First-principles data

monoclinic GePoS (P2_1/m, monoclinic) / OFR2 / N(E) within ~0.4 eV of E_F: 0.495 states/eV per atom
monoclinic Ti2NbMo3 (C2/m, monoclinic) / v2-sregTM / N(E) within ~0.4 eV of E_F: 1.139 states/eV per atom
Ti2SnC MAX phase (P63/mmc) / WC / N(E) within ~0.4 eV of E_F: 0.505 states/eV per atom
orthorhombic Sc2AgCu (Cmcm, orthorhombic) / DFT (PBEsol) / N(E) within ~0.4 eV of E_F: 0.885 states/eV per atom
In8BiSb (P-3m1), 1 + 1 superlattice / HSE06 hybrid DFT (remark: doubtful: differences from other cells or methods may come from unequal k-meshes, smearings or other settings) / N(E) within ~0.4 eV of E_F: 0.368 states/eV per atom
orthorhombic ZrHfCrSe (Pmma, orthorhombic), periodic 2/2 multilayer / DFT (PBEsol) / N(E) within ~0.4 eV of E_F: 0.885 states/eV per atom / spin polarization near the Fermi level: 20.03 % / maximum local spin moment: 2.265 Bohr magnetons
orthorhombic Hf3GeN (Cmcm, orthorhombic) / DFT (PBEsol) / N(E) within ~0.4 eV of E_F: 0.400 states/eV per atom
U2SOTe2 (P-4m2), 1 + 1 superlattice / r2SCAN-L / N(E) within ~0.4 eV of E_F: 0.828 states/eV per atom / spin polarization near the Fermi level: 93.84 % / maximum local spin moment: 2.073 Bohr magnetons
cubic YGa2 (Fd-3m, cubic) / r2SCAN meta-GGA / N(E) within ~0.4 eV of E_F: 0.398 states/eV per atom
hexagonal Sc2Cu4Al3Ga3 (P6/mmm, hexagonal), periodic 2/2 multilayer / DFT (PBEsol) / N(E) within ~0.4 eV of E_F: 0.315 states/eV per atom
rhombohedral Sc4Au2ZnAl (R-3m, rhombohedral) / r2SCAN+SOC / N(E) within ~0.4 eV of E_F: 0.736 states/eV per atom
tetragonal Hf2Ge (I4/mcm, tetragonal) / DFT-LDA (remark: doubtful) / N(E) within ~0.4 eV of E_F: 0.441 states/eV per atom
cubic Ti3Ge (Pm-3n, cubic) / rSCAN / N(E) within ~0.4 eV of E_F: 1.349 states/eV per atom
orthorhombic FeCo3Ga2 (Cmmm, orthorhombic) / WC / N(E) within ~0.4 eV of E_F: 0.585 states/eV per atom / spin polarization near the Fermi level: -1.81 % / maximum local spin moment: 2.841 Bohr magnetons
tetragonal Ni2CuAuSn8 (P4/mmm, tetragonal), periodic 1/1 multilayer / BEEF-vdW / N(E) within ~0.4 eV of E_F: 0.432 states/eV per atom
tetragonal YInAl2 (P4/mmm, tetragonal) / HSE06 hybrid DFT / N(E) within ~0.4 eV of E_F: 0.318 states/eV per atom
orthorhombic YNi2In (Pmma, orthorhombic) / r2SCAN meta-GGA / N(E) within ~0.4 eV of E_F: 0.671 states/eV per atom / Hill-averaged shear modulus G_H: 48.31 GPa / Young's modulus (Voigt–Reuss–Hill average): 124.6 GPa / Poisson's ratio from the Hill-averaged bulk and shear moduli: 0.289 / polycrystalline longitudinal sound velocity: 4.644 km/s / aggregate shear-wave velocity V_S: 2.528 km/s
orthorhombic IrGe (Pnma, orthorhombic) / r2SCAN+SOC / N(E) within ~0.4 eV of E_F: 0.496 states/eV per atom
Zr2Mn2Zn6CuHg (R3m), 1 + 1 superlattice / DFT (PBEsol) / N(E) within ~0.4 eV of E_F: 0.548 states/eV per atom / spin polarization near the Fermi level: -80.37 % / maximum local spin moment: 2.695 Bohr magnetons
tetragonal Ta3Fe2 (I4/mmm, tetragonal) / DFT-LDA / N(E) within ~0.4 eV of E_F: 0.860 states/eV per atom / spin polarization near the Fermi level: -0.63 % / maximum local spin moment: 1.702 Bohr magnetons
tetragonal LaCoIn2Bi (P4/mmm, tetragonal) / DFT-LDA / N(E) within ~0.4 eV of E_F: 0.686 states/eV per atom
hexagonal Zr2CuAs2 (P6_3/mmc, hexagonal) / MS2 / N(E) within ~0.4 eV of E_F: 0.514 states/eV per atom
Ti2Co2SiGe (P21/m), 2 + 2 superlattice / r2SCAN meta-GGA / N(E) within ~0.4 eV of E_F: 0.707 states/eV per atom
orthorhombic HfZrIr3Ni3 (Pmmm, orthorhombic), periodic 2/2 multilayer / DFT (PBEsol) / N(E) within ~0.4 eV of E_F: 0.800 states/eV per atom